Q: What does rMS-RPBEl give for Ni3Cu3Pt2Fe2 (Pm)?
A: The average DOS within approximately ±0.4 eV of the Fermi level is 0.874 states/eV per atom, the DOS spin polarization near E_F is -46.13 % and the maximum local spin moment is 2.915 Bohr magnetons.

Q: What does sX-LDA give for a neutral missing S atom in ordered SnS0.5Se1.5 (Pmn21) (periodic cell with 24 atoms)?
A: The calculated largest energy gap near the Fermi level is 0.324 eV and the calculated energy gap between occupied and unoccupied states is 0.324 eV.

Q: What does HSE12s give for In4Ni2Mg(10-11) (R-3m) (11.1 Å slab) (remark: doubtful: it includes the strain energy of another functional's geometry)?
A: The surface energy γ is 0.9 J/m².

Q: What does DFT-PBEsol give for TiZrHfN2 (Cm)?
A: The heat of formation is -1.7 eV per atom.

Task: estimate the DFT-PBEsol result for Ir3S2Te4 (C2/m).
Answer: average DOS within approximately ±0.4 eV of the Fermi level 0.213 states/eV per atom

Q: What does DFT (r2SCAN) give for a Ti dopant on a Zr site in ZrHf4C4N (R3m) (1 out of 4)?
A: The unit-cell edge length a is 3.268 angstrom, the c is 39.96 angstrom, the ⟨d⟩ from the doped site to its 6 NNs is 2.269 angstrom and the relative change in volume per atom is -0.980 %.

Q: What does hybrid DFT (HSE06) give for AuAgPt8 (P2/m)?
A: The heat of formation is 0.0 eV per atom.

Task: estimate the DFT (r2SCAN) result for an Al dopant on an In site (4-fold site) in In5S8 (I-4m2) (1 out of 10).
Answer: ΔE_sub -0.9 eV

Q: What does DFT (r2SCAN) give for a neutral In vacancy (next to 6 In and 6 Mg) in Mg2In3 (R-3m) (35-atom cell)?
A: The avg. 1NN radial relaxation around the defect (+ outward, − inward) is -0.053 angstrom and the maximum host-atom displacement is 0.086 angstrom.

Q: What does optB88-vdW give for a Ta dopant on a Ti site in Ir5TiMg2B2 (P4/mbm) (1 out of 4) (remark: doubtful: it includes the strain energy of another functional's geometry)?
A: The ΔE_sub is 0.8 eV.

Q: What does r²SCAN+rVV10 give for a neutral Li-on-Pb antisite in beta-PbLi (periodic cell with 32 atoms)?
A: The average DOS within approximately ±0.4 eV of the Fermi level is 0.327 states/eV per atom.

Q: What does DFT (r2SCAN) give for CaSrNF(11-20) (R3m) (5.4 Å slab)?
A: The surface energy γ is 1.2 J/m².